DFT results

formula & symmetry & case & method & remark & result \\
\hline
antifluorite rubidium oxide & Fm-3m & at 2 GPa & DSH+SOC & - & theoretical band gap 4.6 eV \\
HfNbCoGe2 (hafnium niobium cobalt germanide) & C2/m & -1% biaxial strain in the (001) plane & r2SCAN & - & lattice parameter a 9.379 angstrom; b lattice parameter 3.890 angstrom; cell parameter along the c axis 9.495 angstrom; ρ 10.23 g/cm³; mean nearest-neighbour distance 2.425 angstrom; shortest center-to-vertex distance in the Ge coordination polyhedron 2.280 angstrom \\
HfTa2Ge2 (hafnium tantalum germanide) & P4/mbm & -2% uniaxial strain along [110] & r2SCAN & - & average volume per atom 17 Å³/atom \\
InCrO2 (indium chromium oxide) & C2/m & +0.75% biaxial strain in the (010) plane & r2SCAN & - & theoretical band gap 0.0 eV \\
CoRu2Sb & Fm-3m & - & PBEsol & - & Debye temperature derived from elastic moduli 381.5 K \\
Sr2ScAuO6 & Fm-3m & - & r2SCAN & doubtful & CBM effective mass 0.51 mₑ \\
Ca5MgTe5S & Cm & +1.5% biaxial strain in the (100) plane, other dimensions held & GW (G0W0@r2SCAN) & - & theoretical band gap 3.2 eV \\
beta-tetrathiafulvalene (C6H4S4) & - & at 4.5 GPa & MVS & - & reciprocal of the direction-averaged inverse hole effective mass 1.580 mₑ \\
intermetallic NiAg5In4 & C2/m & - & r2SCAN+rVV10 & - & E_f 0.0 eV per atom \\
Sr2TaO4 (strontium tantalum oxide) & I4/mmm & - & WC & - & DOS within ~0.2 eV of EF 0.371 states/eV per atom \\
TaHf2S2Se4 & Cm & - & LDA & - & E_f -1.3 eV per atom \\
In2GaAlN4 & Amm2 & +1% uniaxial strain along [100], other dimensions held & r2SCAN & - & median optical transition energy 6.563 eV; ΔE vs. the undeformed cell 1.107 meV/atom; uniaxial stress (+ tensile, − compressive) 2.971 GPa \\
Cu4Cd2SnSiS2Se6 & Cm & +2% uniaxial strain along [001] & PBEsol & - & average volume per atom 22 Å³/atom \\
SrTiH4 (strontium titanium hydride) & R-3m & - & r2SCAN & - & E_f -0.4 eV per atom \\
Li2SrGeSe4 & I-42m & at 1.5 GPa & HSE06 & - & theoretical band gap 2.2 eV \\
ScTaN2O & P4mm & - & HSE06 & - & theoretical direct gap Eg,dir 2.712 eV \\